Q: What does DFT (PBEsol) give for tetragonal YPbPS (110) (space group P4/mmm, no. 123) (11.5 Å thick film)?
A: The mean NN distance is 2.786 Å, the z_max − z_min of the slab's atomic positions is 8.726 Å and the shortest interatomic contact is 2.679 Å.

Q: What does PBE0@PBE give for trigonal HfSSe (space group P3m1, no. 156)?
A: The calculated lowest direct bandgap is 3.221 eV.

Q: What does DFT (PBEsol) give for a neutral Ni interstitial in CoNi3Si8 (space group Pm-3m) (24-atom cell)?
A: The displacement d_max of the most displaced host atom is 0.060 Å.

Task: estimate the DFT (PBE) result for In3Sb3SeTe2S6 (space group Cm) (remark: doubtful: it includes the strain energy of another functional's geometry).
Answer: formation energy referenced to the Cm phases of In₃Sb₃SeTe₈ and In₃Sb₃SeS₈ 17.24 meV atom⁻¹